Calculated properties

Task: estimate the DFT-HSE06 result for the Mg-Hg compound Mg₅Hg₃ (Cmmm) (remark: doubtful: it includes the strain energy of another functional's geometry).
Answer: formation enthalpy -0.22 eV/atom
Measurements on Mg5Hg3 (P63/mcm) find a formation enthalpy of -0.281 eV/atom (298 K, Knudsen effusion mass spectrometry).

Q: What does DFT-PBEsol give for HfZr3Pb2As2 (P-3m1) (P-3m1 order with 0% unlike pairs)?
A: The DOS within ~0.4 eV of EF is 0.631 states/eV per atom and the relative energy vs. P3m1 ordering is 0.852 meV atom⁻¹.

Task: estimate the DFT-r2SCAN result for 1T-PdSe₂ (+2.4% strain along the [0001] axis, no transverse cell relaxation).
Answer: DOS within ~0.2 eV of EF 0.366 states/eV per atom, ⟨vF⟩ 4.630 10⁵ m/s, energy difference ΔE with respect to the unstrained lattice 1.378 meV atom⁻¹ and uniaxial stress σ (positive in tension) 0.753 GPa

Q: What does DFT-PBEsol give for Br₄Cl₂Rb₂V (I4/mmm) (ferromagnetic alignment)?
A: The computed band gap Eg is 0.00 eV.